Computed values

| Compound | System | Method | Remark | Result |
|---|---|---|---|---|
| reaction AlH3(N(CH3)3)* → AlH2(N(CH3)3)* + H* on Al-terminated γ-TiAl(110) | - | RPBE//rev-vdW-DF2 | - | activation barrier from the adsorbed reactant 0.30 eV; energy of the transition state relative to the gas-phase reactant -0.74 eV |
| reaction Mo((CH3)3CN)2(N(CH3)2)2* → Mo(CH3C(CH2)(CH3)N)((CH3)3CN)(N(CH3)2)2* + H* on Mo(321) precovered with 5.4 Al per nm² | in-plane cell area 1.67 nm² | rev-vdW-DF2 | this method missed its lab check on clean surfaces' barriers | activation barrier from the adsorbed reactant 0.74 eV; energy of the transition state relative to the gas-phase reactant -2.24 eV |
| reaction CH3C(CH2)CH2* → tmm* + H* on Ru/Si-terminated CsCl-type RuSi(110) | tmm: trimethylenemethane | optB88-vdW//rev-vdW-DF2 | the same calculation in rev-vdW-DF2 missed its lab check | activation barrier from the adsorbed reactant 1.09 eV |
| splitting of surface-bound Mo(NH₃)F₃ into surface-bound Mo(NH₃)F₂ and one fluorine adatom on the (001) face of beta-Mo₂N terminated by molybdenum and nitrogen | - | r2SCAN+rVV10//rev-vdW-DF2 | the same calculation in rev-vdW-DF2 missed its lab check | activation barrier from the adsorbed reactant 0.39 eV |